formula	case	theory	remark	result
gaseous 1,4-di-tert-butyl-1,4-diazabutadiene (tBu-dad)	C atom (bonded to 3 H and C; one of 6 alike), isolated molecule	r2SCAN+rVV10	-	r(C-H) 1.09 Å; C–C bond length 1.53 Å
bare CoSi2(111) slab whose topmost trilayer is Si–Co–Si	O atom (in OH; bonded to H, and to Si of the surface; accepting an H bond from O) of reacted H2O2 (split into OH (on Si) and OH (on Co and Si)), coverage 0.91 per nm²	r2SCAN ΔSCF on r2SCAN+rVV10 geometries	its lab check passed, but had no case like this; other products may be lower	binding energy of the O 1s photoemission line (zero at the Fermi level, calibrated using one measured line) 531.60 eV
amorphous InGaZnO4 with 6.9 OH per nm²	reaction Mo(CO)6 → Mo(CO)5* + CO, 1.16 nm² cell	HSE06-D3(BJ)//r2SCAN+rVV10	r2SCAN+rVV10 missed its lab check on barriers; one patch of a glass that a learned potential made; the slab has a lower form	ΔE‡ (from the adsorbed state) 1.17 eV; transition-state energy referenced to the reactants at infinite separation 0.33 eV
Si(100)-(2×1):NH2,H (1 NH2 + 1 H per dimer, all NH2 on one side of the row)	reaction N-H* + BCl3 → N-BCl2* + HCl (first ligand exchange), 1.18 nm² cell	HSE06-D3(BJ)//r2SCAN+rVV10 with a ωB97M-V cluster correction	not checked against measurements	reactant adsorption energy (negative if bound) -1.61 eV; energy of the separated products relative to the separated reactants -0.74 eV; reaction energy from isolated reactants to adsorbed products (before desorption) -1.52 eV; energy change on desorption of the product molecule (adsorbed → gas) 0.78 eV
AlMe2Cl adsorbed on 4H-SiC(0001), with one OH on each top Si atom	coverage 1.02 per nm², intact	RPBE-D3//r2SCAN+rVV10	not checked against measurements; an idealized termination	adsorption energy relative to ½ [AlMe2Cl]2 -0.18 eV
monoclinic hafnium oxide	(F_O + F_O) complex, charge -1, spin 1/2, on the O site with 3 Hf at a mean 2.08 Å and the O site with 3 Hf at a mean 2.08 Å, about C1 symmetry, nucleus: F with 2 Hf at 2.16 to 2.17 Å, 1 F at 2.28 Å and 2 O at 2.44 to 2.47 Å, part of the defect, 2.96 Å from the atom with the most spin	r2SCAN on HSE06 geometries	in a test radical the isotropic part was over 25% off the all-electron value	isotropic ¹⁹F hyperfine coupling constant 26.8 MHz; b(¹⁹F) in A∥ = a + 2b 6.66 MHz
free-standing rutile (P42/mnm) TiO2(110) slab with 6 cation layers	2×1 cell, bare	r2SCAN+rVV10	not checked against measurements; the k-mesh can miss a band edge	Eea relative to the bulk conduction-band edge (mean of both sides) 5.26 eV
TiSi2(131) surface step SiCl4(ad) → SiCl3(ad) + Cl(ad) (Strukturbericht C54, Si/Ti-terminated, cell edges a < b < c)	-	RPBE//rev-vdW-DF2	the reactant is unbound in this method, so this means little	barrier height from the adsorbed reactant to the transition state 0.20 eV